Computed values

Q: What does BEEF-vdW on rev-vdW-DF2 geometries give for an ordered monolayer of the carboxylic acid C9H18O2 (R-COOH → RCOO* + ½ H2, R = octyl) on adsorbate-free Cu(100) surface (areal density 4.51 nm⁻², 2-molecule supercell) (remark: this kind of calculation missed its lab check; such changes were mostly too negative)?
A: The work function shift ΔΦ on coating is -0.81 eV.

Task: estimate the BEEF-vdW on rev-vdW-DF2 geometries result for an ordered monolayer of the thiol C18H38S (R-SH → RS* + H*, R = octadecyl, H* on a surface anion) on clean monoclinic HfO2(-111) (areal density 2.29 nm⁻², 1-molecule supercell) (remark: this kind of calculation missed its lab check; such changes were mostly too negative).
Answer: coating-induced vacuum level shift without band bending -0.81 eV

Q: What does r2SCAN+rVV10 on rev-vdW-DF2 geometries give for an ordered monolayer of the thiol C12H26S (R-SH → RS* + H*, R = dodecyl, H* on a surface anion) on bare (0001) surface of α-Al2O3 (areal density 2.56 nm⁻², 1-molecule supercell) (remark: this kind of calculation missed its lab check; such changes were mostly too negative)?
A: The coating-induced vacuum level shift without band bending is 1.11 eV.